Within r2SCAN, GaIr$_7$ (Fm-3m) is found to have a formation energy of -0.09 eV per atom. Measurements on GaAgTe2 (I-42d) find a formation enthalpy of -0.3099 eV/atom (298 K, EMF). GaAgTe$_2$ (I-42d) was studied in HSE06, where its formation energy equals -0.40 eV per atom. Experiment gives SrO (Fm-3m) a formation enthalpy of -592 kJ/mol (NaCl type, 298 K). Within r2SCAN, rock-salt SrO is found to have a formation energy of -2.98 eV per atom. Sc$_3$BC$_3$ (C2/m) was studied in r2SCAN, where its formation energy equals -0.68 eV per atom. Zr4In2N (I41/amd) was studied in r2SCAN, where its formation energy equals -0.83 eV per atom. Within r2SCAN+D4, Nb$_5$S$_4$ (I4/m) is found to have a formation energy of -1.05 eV per atom. Within r2SCAN, Fe$_5$Mn$_5$Si$_6$ (Amm2) is found to have a formation energy of -0.34 eV per atom. Within r2SCAN, g-C$_3$N$_4$ (P-6m2) (NSP calculation) is found to have a formation energy of 0.35 eV per atom.